First-principles data

According to PET-OMat-S (machine-learned potential), BaSrZnGa [R3m] has a volume of 37.2 Å³/atom.

According to HSE, rhombohedral InAl3As2Sb2 [R3m, No. 160] has a lattice constant a of 4.266 Å, a lattice constant c of 41.83 Å, a density of 4.451 g/cm³, a mean distance to the nearest neighbour of 2.571 Å, a shortest distance from As to its first shell of neighbours of 2.454 Å and a longest distance from As to its first shell of neighbours of 2.654 Å.